Q: What does AM05 give for Y5BiSc2O12 (space group P1) (remark: doubtful: it includes the strain energy of another functional's geometry)?
A: The formation energy referenced to the R-3 phases of Y3ScO6 and Bi3ScO6 is 5.216 meV/atom.